Computed values

Calculations on the gas-phase reaction GaMe2I → GaMe2 + I with PBE0-D3(BJ) yield a r(Ga-I), leaving ligand, reactant geometry of 2.520 angstrom, a cumulative Wiberg-Mayer bond order of the leaving ligand to the remaining fragment of 1.07, a relaxed stretching force constant of the bond being broken of 142 N/m, a QTAIM charge of the leaving ligand in the reactant of -0.52 e and a De to unrelaxed fragments of 371 kJ mol⁻¹.